Computed values

At the r²SCAN+rVV10 level, In₇Pt₄La₃ (space group C2/m, monoclinic) shows a V/N of 22.8 Å³ per atom.